DFT results

3C-SiC (F-43m), Cu on Si's site, 3C polytype, charge -2, spin 1/2, about C1 symmetry, nucleus: Cu with 4 C at 2.01 to 2.04 Å, part of the defect and with the most spin
functional: HSE06
remark: transition-metal guests' couplings missed their lab check; much of the isotropic part may be the PAW potential's error; the orbital term is left out, and may be large
copper-63 isotropic hyperfine parameter: -151 MHz

monoclinic HfO2 (P21/c), Lu on Hf's site next to interstitial Cu, charge +1, spin 1/2, about C1 symmetry, nucleus: Cu with 4 O at 1.90 to 1.92 Å and 2 Hf at 2.55 Å, part of the defect and with the most spin
functional: PBEsol on HSE06 geometries
remark: transition-metal guests' couplings missed their lab check; much of the isotropic part may be the PAW potential's error; the orbital term is left out, and may be large
copper-63 isotropic hyperfine parameter: -239 MHz